α-Al₂O₃(0001) (hydroxylated, bridging OH: 15.3 nm⁻²), band of the antisymmetric C-H stretch of CH2 bonded to two C (mixed with the antisymmetric C-H stretch of CH2 bonded to C and Si; antisymmetric C-H stretch of CH3 bonded to C; one mode per cell) at the reacting site after the step O-H* + Si(nPr)Cl3 → O-Si(nPr)Cl2* + HCl, cell area 1.4 nm² / rev-vdW-DF2 (remark: the product may have lower forms) / mean bond distance of the stretching bonds: 1.102 Å
reaction Cu(P(CH3)3)(Cp)* → Cu(cyclo[CCHCHCHCH])(P(CH3)3)* + H* on Al/Cu-terminated η2-CuAl(001) (axes b < c < a) / optB88-vdW//rev-vdW-DF2 (remark: the same calculation in rev-vdW-DF2 missed its lab check) / activation energy (E_a) relative to the adsorbed reactant state: 1.12 eV / transition-state energy relative to the gas-phase reactant: -0.94 eV
a-InGaZnO (In:Ga:Zn = 4:1:1), O atom (bonded to 2 In and 2 Ga; to 1 In and 2 Ga without the defect; 3.52 Å from the defect) at an O vacancy (charge 0; the missing O was bonded to 4 In; nearest metals In at 2.0 Å, In at 2.1 Å, In at 2.5 Å, In at 2.7 Å and Ga at 3.4 Å) / LAK on r²SCAN geometries (remark: such values missed their lab check; a learned potential made the glass) / ¹⁷O quadrupole coupling constant (C_Q): 4.11 MHz
NbAs (space group I4₁md), unsupported 2.95-nm-thick nanosheet with (001) faces, made, 20-atomic-layer slab, asymmetrically terminated, topmost layer Nb, 300 K, J ∥ lower-σ in-plane <100> axis / PBEsol on rescaled r²SCAN geometries (remark: not checked against measurements) / ballistic conductance normalised to width: 8.89 G₀/nm / ballistic conductance per unit cross-sectional area: 0.236 ×10¹⁵ S/m² / ratio of ballistic conductance per cross-sectional area to that of the bulk: 4.34 / CRTA conductivity divided by the bulk value at identical τ: 3.22 / percentage of ballistic conductance carried by majority-spin electrons: 49 %
HfO₂ with the monoclinic P21/c structure, Ba acceptors on 6.25% of the cation sublattice, O-site vacancies (3.12%) providing charge compensation, in-plane cell vectors of the polar phase's (111) plane scaled by 0% biaxial strain, own orientation of lowest energy, one special quasi-random Hf₃₀Ba₂O₆₂ cell / LDA (remark: not checked against measurements; the monoclinic phase is strongly distorted) / relative energy with respect to the ferroelectric Pca2_1 film: 32.9 meV per formula unit
As_Ga point defect near the interface of a coherent In₀.₅Ga₀.₅As epilayer on InP(001), 8.1 Å into the In0.5Ga0.5As from interface 1, at a site bonded to 4 As, Fermi level at the VBM of In0.5Ga0.5As, against grey As and α-Ga / r2SCAN (remark: one site in one model; not checked against measurements) / formation energy of the defect with charge q = +2: 1.99 eV / formation energy of the defect with charge q = +1: 1.93 eV / formation energy of the defect with charge q = 0: 2.16 eV
hydroxylated monoclinic ZrO2(-111), with 4.5 bridging OH per nm², C atom (bonded to 2 N, and to Zr of the surface) of intact adsorbed 1,3-dimethylimidazol-2-ylidene, coverage 0.75 per nm² / HSE06 ΔSCF on r²SCAN+rVV10 geometries (remark: not checked against measurements; a bond of the surface opens) / C 1s core-level binding-energy shift relative to C with 2 N neighbours in gaseous 1,3-dimethylimidazol-2-ylidene: 0.34 eV
IrCl₃ adsorbed on Ir(111) already carrying 7.8 CO adsorbates per square nanometre, surface cell area 1.03 nm² / rev-vdW-DF2 (remark: the layer rearranges into a higher form than its reference, and a lower one may exist) / q_Bader(ads): -0.43 e / change in work function due to adsorption: 0.16 eV / highest adsorbate normal-mode frequency (harmonic approximation): 353 cm⁻¹
the reaction MoCl5* → MoCl4* + Cl* on Mo(321) precovered with 16.2 B per nm², 1.11 nm² cell / r²SCAN+rVV10//rev-vdW-DF2 (remark: the same calculation in rev-vdW-DF2 missed its lab check on clean surfaces' barriers; the search may have missed a lower arrangement of the layer) / transition-state energy relative to the gas-phase reactant: -4.09 eV
the gas-phase protolysis Ti(N(CH3)2)2Cl2 + HCOOH → Ti(N(CH3)2)(HCOO)Cl2 + HN(CH3)2 / PW6B95-D3(BJ)//ωB97X-D3(BJ) (remark: the same calculation in ωB97M-V missed its lab check on transition metals' reaction enthalpies) / enthalpy change of the reaction at 298 K: -38.2 kJ/mol
the first transition state in the aqueous cleavage of the Si-F bond of Si(OH)3-F by OH⁻, no further explicit waters, etchant at 1 mol/L, associative path; at this point: Si-O forms and H transfer / B3LYP-D4/C-PCM / r(Si–F_leaving): 1.616 Å / imag. freq. (abs. value): 142 cm⁻¹ / d(Si–O) of the forming bond: 2.616 Å / entering group–reaction centre–leaving group angle: 169 °
otherwise hydrogen-covered silicon (110) face, band of the bend of SiH bonded to three Si (4 modes per cell) at the reacting site after the step PH3(g) → PH2* + H* (at two bonded surface atoms (bare Ge and bare Ge)), cell area 1.3 nm² / PBEsol (remark: not checked against measurements; the product may have lower forms) / IR intensity per cell from the dynamic dipole normal to the surface: 1.4 km/mol